Simulation summary

TeOF(OH)2⁻ (aq) (singlet seesaw complex) was studied in B3LYP-D4/C-PCM with no outer waters, where its Te–F bond distance equals 2.138 Å, its Te–O distance (terminal oxo) equals 1.851 Å, its shortest Te–O(hydroxo) bond distance equals 2.011 Å and its longest Te–O(hydroxo) distance equals 2.080 Å.